DFT results

Crystal	Symmetry	Case	Theory	Remark	Isotropic hyperfine parameter a for ²⁷Al [MHz]	²⁷Al dipolar hyperfine coupling b (A∥ = a_iso + 2b) [MHz]
wurtzite AlN	P63mc	Be on Al's site next to Ti on Al's site, charge -1, spin 1/2, about Cs symmetry, nucleus: Al with 4 N at 1.87 to 1.92 Å, 3.26 Å from the atom with the most spin, mean of 2 alike	PBEsol on HSE06 geometries	the isotropic part lacks core polarization	14.2	1.14
corundum (alumina)	-	Tc atom occupying an Al lattice site (Tc_Al), charge +2, spin 1, about C1 symmetry, nucleus: Al with 6 O at 1.79 to 2.12 Å, 2.88 Å from the atom with the most spin	HSE06	the isotropic part lacks core polarization	6.81	1.02